| Compound | Symmetry | Method | Result |
|---|---|---|---|
| Mg2Zn3Al | R-3m | r2SCAN | mean atoms-in-molecules (AIM) charge on Mg 1.56 e; mean atoms-in-molecules (AIM) charge on Zn -1.08 e; mean atoms-in-molecules (AIM) charge on Al 0.12 e |
| Ba2Ag5GaAl4 | Amm2 | r2SCAN | mean atoms-in-molecules (AIM) charge on Ba 1.25 e; mean atoms-in-molecules (AIM) charge on Ag -1.16 e; mean atoms-in-molecules (AIM) charge on Ga -0.77 e; mean atoms-in-molecules (AIM) charge on Al 1.02 e |
| NiPdIn2 | Fm-3m | r2SCAN | mean atoms-in-molecules (AIM) charge on Ni -0.30 e; mean atoms-in-molecules (AIM) charge on Pd -0.69 e; mean atoms-in-molecules (AIM) charge on In 0.49 e |
| Y2Au3ZnAl4 | P-4m2 | r2SCAN | mean atoms-in-molecules (AIM) charge on Y 1.75 e; mean atoms-in-molecules (AIM) charge on Au -2.95 e; mean atoms-in-molecules (AIM) charge on Zn -0.78 e; mean atoms-in-molecules (AIM) charge on Al 1.53 e |
| ScMg3Ag | C2/m | r2SCAN | mean atoms-in-molecules (AIM) charge on Sc 0.42 e; mean atoms-in-molecules (AIM) charge on Mg 0.64 e; mean atoms-in-molecules (AIM) charge on Ag -2.34 e |
| Y2Au2Si3 | Cmcm | r2SCAN | mean atoms-in-molecules (AIM) charge on Y 1.67 e; mean atoms-in-molecules (AIM) charge on Au -1.00 e; mean atoms-in-molecules (AIM) charge on Si -0.45 e |
| RbAsS3 | P21 | r2SCAN+rVV10 | mean atoms-in-molecules (AIM) charge on Rb 0.83 e; mean atoms-in-molecules (AIM) charge on As 0.74 e; mean atoms-in-molecules (AIM) charge on S -0.52 e |
| Ti2Ni3Cu2 | C2/m | r2SCAN | mean atoms-in-molecules (AIM) charge on Ti 1.40 e; mean atoms-in-molecules (AIM) charge on Ni -0.55 e; mean atoms-in-molecules (AIM) charge on Cu -0.57 e |
| (NH4)2Zn5(HPO3)6·4H2O | P-1 | r2SCAN+rVV10 | mean atoms-in-molecules (AIM) charge on N -1.19 e; mean atoms-in-molecules (AIM) charge on H 0.26 e; mean atoms-in-molecules (AIM) charge on Zn 1.41 e; mean atoms-in-molecules (AIM) charge on P 3.66 e; mean atoms-in-molecules (AIM) charge on O -1.46 e |
| La2AlSn2 | C2/m | r2SCAN | mean atoms-in-molecules (AIM) charge on La 1.35 e; mean atoms-in-molecules (AIM) charge on Al 0.44 e; mean atoms-in-molecules (AIM) charge on Sn -1.57 e |
| CsZnSnBr5 | C2/c | r2SCAN+rVV10 | mean atoms-in-molecules (AIM) charge on Cs 0.86 e; mean atoms-in-molecules (AIM) charge on Zn 1.04 e; mean atoms-in-molecules (AIM) charge on Sn 1.22 e; mean atoms-in-molecules (AIM) charge on Br -0.62 e |
| FrCm2Cl8 | Cmmm | r2SCAN+rVV10 | mean atoms-in-molecules (AIM) charge on Fr 0.90 e; mean net atomic charge of curium from Bader analysis 2.07 e; mean atoms-in-molecules (AIM) charge on Cl -0.63 e |
| Pt12In3Sn | P4/mmm | r2SCAN | mean atoms-in-molecules (AIM) charge on Pt -0.39 e; mean atoms-in-molecules (AIM) charge on In 1.14 e; mean atoms-in-molecules (AIM) charge on Sn 1.25 e |
| ZrNbSn | I4/mmm | r2SCAN | mean atoms-in-molecules (AIM) charge on Zr 1.29 e; mean atoms-in-molecules (AIM) charge on Nb 0.26 e; mean atoms-in-molecules (AIM) charge on Sn -1.55 e |
| La4CoIn | C2/m | r2SCAN | mean atoms-in-molecules (AIM) charge on La 0.79 e; mean atoms-in-molecules (AIM) charge on Co -1.36 e; mean atoms-in-molecules (AIM) charge on In -1.80 e |
| Y3In2Ga3O12 | Ia-3d | r2SCAN | mean atoms-in-molecules (AIM) charge on Y 2.29 e; mean atoms-in-molecules (AIM) charge on In 1.98 e; mean atoms-in-molecules (AIM) charge on Ga 1.90 e; mean atoms-in-molecules (AIM) charge on O -1.38 e |
| YScAs2 | P4/mmm | r2SCAN | mean atoms-in-molecules (AIM) charge on Y 1.80 e; mean atoms-in-molecules (AIM) charge on Sc 1.71 e; mean atoms-in-molecules (AIM) charge on As -1.75 e |
| ZrAuZn11 | C2/m | r2SCAN | mean atoms-in-molecules (AIM) charge on Zr 1.46 e; mean atoms-in-molecules (AIM) charge on Au -1.08 e; mean atoms-in-molecules (AIM) charge on Zn -0.04 e |
| LaScAu2 | P4/mmm | r2SCAN | mean atoms-in-molecules (AIM) charge on La 1.35 e; mean atoms-in-molecules (AIM) charge on Sc 1.67 e; mean atoms-in-molecules (AIM) charge on Au -1.51 e |
| Mg6ScS8 | Fm-3m | r2SCAN | mean atoms-in-molecules (AIM) charge on Mg 1.71 e; mean atoms-in-molecules (AIM) charge on Sc 1.85 e; mean atoms-in-molecules (AIM) charge on S -1.51 e |
| In7Ga2Bi2 | C2/m | r2SCAN | mean atoms-in-molecules (AIM) charge on In 0.05 e; mean atoms-in-molecules (AIM) charge on Ga -0.06 e; mean atoms-in-molecules (AIM) charge on Bi -0.12 e |
| C7H16ClNO4 | P21 | r2SCAN+rVV10 | mean atoms-in-molecules (AIM) charge on C 0.38 e; mean atoms-in-molecules (AIM) charge on H 0.25 e; mean atoms-in-molecules (AIM) charge on O -1.19 e; mean atoms-in-molecules (AIM) charge on N -1.12 e; mean atoms-in-molecules (AIM) charge on Cl -0.75 e |
| CaLa2YAs4 | P2/m | r2SCAN+rVV10 | mean atoms-in-molecules (AIM) charge on Ca 1.43 e; mean atoms-in-molecules (AIM) charge on La 1.66 e; mean atoms-in-molecules (AIM) charge on Y 1.83 e; mean atoms-in-molecules (AIM) charge on As -1.64 e |
| TiNbPd2 | Pmmm | r2SCAN | mean atoms-in-molecules (AIM) charge on Ti 1.24 e; mean atoms-in-molecules (AIM) charge on Nb 0.86 e; mean atoms-in-molecules (AIM) charge on Pd -1.05 e |
| IrCl6F2 | P21/c | r2SCAN+rVV10 | mean atoms-in-molecules (AIM) charge on Ir 1.61 e; mean atoms-in-molecules (AIM) charge on Cl -0.08 e; mean atoms-in-molecules (AIM) charge on F -0.58 e |
| Ba6Rh2Pt | P-31m | r2SCAN | mean atoms-in-molecules (AIM) charge on Ba 0.92 e; mean atoms-in-molecules (AIM) charge on Rh -1.81 e; mean atoms-in-molecules (AIM) charge on Pt -1.77 e |
| Sn2SbSe6 | C2/m | r2SCAN+rVV10 | mean atoms-in-molecules (AIM) charge on Sn 1.35 e; mean atoms-in-molecules (AIM) charge on Sb 1.12 e; mean atoms-in-molecules (AIM) charge on Se -0.64 e |
| LiAsF6 | R-3 | r2SCAN | mean atoms-in-molecules (AIM) charge on Li 0.93 e; mean atoms-in-molecules (AIM) charge on As 3.29 e; mean atoms-in-molecules (AIM) charge on F -0.70 e |
| La2NiPd3Sb4 | P-4m2 | r2SCAN | mean atoms-in-molecules (AIM) charge on La 1.60 e; mean atoms-in-molecules (AIM) charge on Ni -0.30 e; mean atoms-in-molecules (AIM) charge on Pd -0.76 e; mean atoms-in-molecules (AIM) charge on Sb -0.16 e |
| C6H18CoHgN4Sb2Se5 | P-1 | r2SCAN+rVV10 | mean atoms-in-molecules (AIM) charge on N -1.14 e; mean atoms-in-molecules (AIM) charge on H 0.16 e; mean atoms-in-molecules (AIM) charge on Hg 0.38 e; mean atoms-in-molecules (AIM) charge on Co 1.13 e; mean atoms-in-molecules (AIM) charge on Sb 0.94 e; mean atoms-in-molecules (AIM) charge on C 0.32 e |
| Ca2Zn4Al3 | Cmce | r2SCAN | mean atoms-in-molecules (AIM) charge on Ca 1.32 e; mean atoms-in-molecules (AIM) charge on Zn -0.90 e; mean atoms-in-molecules (AIM) charge on Al 0.32 e |
| Mg11Cu4In9 | Cmmm | r2SCAN | mean atoms-in-molecules (AIM) charge on Mg 1.51 e; mean atoms-in-molecules (AIM) charge on Cu -1.48 e; mean atoms-in-molecules (AIM) charge on In -1.19 e |